Calculations on trigonal AgYP2Se6 in P-31c with r2SCAN+rVV10 yield an rms displacement of Ag along c at 298 K of 0.331 Å, an rms displacement of Ag perpendicular to c at 298 K of 0.271 Å, an rms displacement of Y along c at 298 K of 0.142 Å, an rms displacement of Y perpendicular to c at 298 K of 0.112 Å, an rms displacement of P along c at 298 K of 0.121 Å and an rms displacement of P perpendicular to c at 298 K of 0.108 Å.

With r²SCAN, we obtain for NbVO5 in Pnma a percentage lattice strain Δa/a at 1% volume dilatation of 0.29, a Δb/b (%) per 1% ΔV/V of 0.29 and a Δc/c (%) per 1% ΔV/V of 0.42.

Calculations on monoclinic Na3BO3 in P21/c with r²SCAN yield a vibrational Helmholtz energy A_vib at 50 K of 75 meV atom⁻¹, a vibrational Helmholtz energy A_vib at 100 K of 74 meV atom⁻¹, a vibrational Helmholtz energy A_vib at 200 K of 64 meV atom⁻¹, a vibrational Helmholtz energy A_vib at 298 K of 47 meV atom⁻¹, a vibrational Helmholtz energy A_vib at 600 K of -42 meV atom⁻¹ and a vibrational Helmholtz energy A_vib at 1000 K of -212 meV atom⁻¹.

With r2SCAN and r2SCAN+rVV10, we obtain for chalcopyrite CdSiSb2 an electronic contribution to the dielectric constant of 14.6, a phonon contribution to the static permittivity of 1.40, an index of refraction (n) of 3.82, an optical birefringence of 0.048, a below-gap reflectance of 0.342 and an α_el of 23.4 Å³ per formula unit.

With r²SCAN, we obtain for orthorhombic TaCuAg2S4 in Pmn21 (at 300 K) a lattice thermal conductivity (k_L) of 0.56 W/m-K, an isotopically pure κ_ph of 0.56 W/m-K, a lattice thermal conductivity including grain-boundary scattering (100 nm grains) of 0.47 W/m-K, a lattice component of thermal diffusivity of 0.32 mm²/s, a C_V/V of 1.76 MJ/(m³ K) and a specific-heat-weighted anharmonic phonon linewidth in percent of frequency of 6.2.

Calculations on hole-type charge carriers in trigonal GaScCu2O4 in P-3m1 with r2SCAN+SOC (remark: The undoped crystal's own electrons and holes change the coefficient by 10 μV/K or more up to 10¹⁸ per cm³ at 900 K, and the second set's often at heavier doping and lower temperature too. Those values hang on the gap, and on giving electrons and holes the same relaxation time. r2SCAN usually makes a gap too narrow. HSE06 gives these bands a gap of 2.50 eV) yield a thermopower at 900 K for a doping level of 1e+18 cm⁻³ of 847 μV K⁻¹, a thermopower at 900 K for a doping level of 1e+19 cm⁻³ of 685 μV K⁻¹, a thermopower at 900 K for a doping level of 1e+20 cm⁻³ of 486 μV K⁻¹ and a thermopower at 900 K for a doping level of 1e+21 cm⁻³ of 287 μV K⁻¹.

Calculations on trigonal AlPtLaO6 in P312 with r²SCAN yield a vibrational Helmholtz energy A_vib at 50 K of 67 meV atom⁻¹, a vibrational Helmholtz energy A_vib at 100 K of 65 meV atom⁻¹, a vibrational Helmholtz energy A_vib at 200 K of 56 meV atom⁻¹, a vibrational Helmholtz energy A_vib at 298 K of 39 meV atom⁻¹, a vibrational Helmholtz energy A_vib at 600 K of -48 meV atom⁻¹ and a vibrational Helmholtz energy A_vib at 1000 K of -220 meV atom⁻¹.

Calculations on tetragonal Sn4MnTe5 in I4 with r2SCAN+U+rVV10 yield a maximum longitudinal piezoelectric coefficient e_33* of 0.00 C/m², a maximum longitudinal piezoelectric strain coefficient of 0.0 pC/N, a highest shear-mode piezoelectric charge coefficient of 0.0 pC/N, a magnitude of the hydrostatic piezoelectric strain constant of 0.0 pC/N, a maximum longitudinal piezoelectric voltage coefficient g_33* of 0.0 mV m/N and a (k_t²)_max of 0.0 %.

Calculations on tetragonal Ta4N5 in I4/m with r²SCAN yield a one-dimensional rms displacement of Ta atoms at 298 K of 0.054 Å and a one-dimensional rms displacement of N atoms at 298 K of 0.061 Å.

Calculations on orthorhombic Bi2CoO7S in Pbcm with r2SCAN+U+rVV10 (remark: without LO-TO splitting) yield a top zone-centre optical mode of 1121 cm-1.

Calculations on free carriers (electrons) in monoclinic MgB2F8 in C2/m with r2SCAN+SOC yield a maximum S²σ/τ at 300 K of 3.3 ×10¹⁰ W/(m K² s), a maximum S²σ/τ at 600 K of 9.3 ×10¹⁰ W/(m K² s) and a maximum S²σ/τ at 900 K of 17 ×10¹⁰ W/(m K² s).

Calculations on the Si 2p core level of orthorhombic SiS2 (reference: silicon, in space group 227) with r²SCAN yield a VBM-referenced binding energy (BE) of 100.57 eV, a shift in binding energy of 1.78 eV, a core-level shift excluding final-state screening of 0.78 eV and a final-state contribution to the core-level shift of 0.99 eV.

Calculations on tetragonal VK3O4 in I-42m with r²SCAN (remark: has imaginary modes) yield a most negative phonon frequency of -57 cm-1, a maximum phonon wavenumber of 861 cm-1 and a highest zone-center longitudinal optical phonon frequency of 861 cm-1.

With r2SCAN+SOC, we obtain for free carriers (electrons) in monoclinic MoO3 in Pc a maximum S²σ/τ at 300 K of 20 ×10¹⁰ W/(m K² s), a maximum S²σ/τ at 600 K of 41 ×10¹⁰ W/(m K² s) and a maximum S²σ/τ at 900 K of 50 ×10¹⁰ W/(m K² s).

Calculations on BaCa2WN4 in Pmn21 with r²SCAN yield a wavenumber of the highest-lying longitudinal polar phonon of 898 cm-1.

With r²SCAN, we obtain for rock-salt YN in Fm-3m a hole Fröhlich polaron binding energy of 63 meV and a large-polaron binding energy for electrons of 44 meV.